Calculated properties

Task: estimate the r2SCAN+D3(BJ) result for Bi_Se⁰ (next to 6 Sb) in BiSb5Se3Te6 [P3m1] (45-atom cell, from the pure elements).
Answer: formation energy E_f 1.68 eV

Task: estimate the r2SCAN result for V_Si⁰ (site 1 of 3) in Hf3Co2Ni4Si6 [C2/m] (45-atom cell, from the pure elements).
Answer: formation energy E_f 3.09 eV

Task: estimate the LDA result for H_i⁰ in Pb5SSe3Te [I4mm] (30-atom cell, from the pure elements).
Answer: formation energy E_f 1.52 eV

Q: What does HSE06 give for V_Ge⁰ in Ca2AlGeP [P21/m] (30-atom cell, from the pure elements) (remark: doubtful: it includes the strain energy of another functional's geometry)?
A: The formation energy E_f is 2.52 eV.

Task: estimate the r2SCAN result for In_Na⁰ (site 1 of 2) in Na2InBiI6 [R3] (40-atom cell, from the pure elements).
Answer: formation energy E_f 2.10 eV

Task: estimate the PBEsol result for V_Sb⁰ (site 1 of 3) in Sr2PtNi3Sb4 [P-4m2] (30-atom cell, from the pure elements).
Answer: formation energy E_f 1.76 eV

Q: What does r2SCAN give for V_Ni⁰ (site 3 of 4) in Hf2Ni9Sn [P4/mmm] (48-atom cell, from the pure elements)?
A: The formation energy E_f is 1.82 eV.

Q: What does MACE-MPA-0 (machine-learned potential) give for a neutral La interstitial in SrLaCoH6 [F-43m] (36-atom cell, from the pure elements)?
A: The formation energy E_f is 4.17 eV.

Q: What does r2SCAN give for Na_i⁰ in NaBa2Ni3O6 [Fmmm] (24-atom cell, from the pure elements)?
A: The formation energy E_f is 0.24 eV.

Task: estimate the PBEsol result for a neutral Pb interstitial in PbPoMnO6 [P312] (27-atom cell, from the pure elements) (remark: doubtful: the cell isn't fully relaxed).
Answer: formation energy E_f -0.62 eV

Task: estimate the HSE06 result for V_Pt⁰ in PtAu2 [I4/mmm] (27-atom cell, Au-rich) (remark: doubtful: it includes the strain energy of another functional's geometry).
Answer: formation energy E_f 0.87 eV

Task: estimate the PBEsol result for a neutral Pt vacancy in NbPtCu4 [F-43m] (24-atom cell, from the pure elements).
Answer: formation energy E_f 3.63 eV

Q: What does r2SCAN+D3(BJ) give for a neutral Cu vacancy in CuSO3 [C2/m] (30-atom cell, from the pure elements) (remark: doubtful: it includes the strain energy of another functional's geometry)?
A: The formation energy E_f is 2.11 eV.

Q: What does rSCAN give for V_Ge⁰ (next to 4 Ge) in ordered Ge0.6Si0.4 [I41/amd] (30-atom cell, Si-rich) (remark: doubtful: it includes the strain energy of another functional's geometry)?
A: The formation energy E_f is 3.05 eV.

Task: estimate the r2SCAN result for a neutral Zr-on-Pd antisite (site 2 of 2) in ZrPd3 [I4/mmm] (32-atom cell, Zr-rich).
Answer: formation energy E_f -0.14 eV

Q: What does PET-OMat-S (machine-learned potential) give for V_Sc⁰ (site 3 of 3) in YSc6InN8 [P4/mmm] (32-atom cell, from the pure elements)?
A: The formation energy E_f is 8.89 eV.

Task: estimate the SevenNet-l3i5 (machine-learned potential) result for Ga_i⁰ in SrAuZn2Ga [I4mm] (25-atom cell, from the pure elements).
Answer: formation energy E_f 0.33 eV

Task: estimate the SevenNet-0 (machine-learned potential) result for V_Y⁰ (4-fold site) in Y4InS2 [P21/m] (28-atom cell, from the pure elements).
Answer: formation energy E_f 1.45 eV

Q: What does r2SCAN give for V_Ni⁰ in MnFe5CoNi [Immm] (32-atom cell, from the pure elements)?
A: The formation energy E_f is 2.10 eV.

Task: estimate the PET-OMAD-S (machine-learned potential) result for Ca_Zn⁰ (site 2 of 2) in Ca2Zn2Bi3 [P-1] (28-atom cell, from the pure elements).
Answer: formation energy E_f -0.68 eV

Q: What does vdW-DF-cx give for V_Ca⁰ in Ca2Pt3Zn [R-3m] (24-atom cell, from the pure elements) (remark: doubtful: it includes the strain energy of another functional's geometry)?
A: The formation energy E_f is 2.92 eV.

Task: estimate the vdW-DF3-opt2 result for V_Si⁰ (6-fold site) in Sr10Si10O [C2/m] (42-atom cell, from the pure elements) (remark: doubtful: it includes the strain energy of another functional's geometry).
Answer: formation energy E_f 1.56 eV

Q: What does TPSS give for V_Si⁰ (site 2 of 5) in ordered Ge0.2Si0.8 [I-4m2] (50-atom cell, Si-rich) (remark: doubtful: it includes the strain energy of another functional's geometry)?
A: The formation energy E_f is 3.62 eV.

Q: What does MACE-MPA-0 (machine-learned potential) give for Fe_Ir⁰ in Fe7Ir [I4/mmm] (32-atom cell, Fe-rich)?
A: The formation energy E_f is -0.03 eV.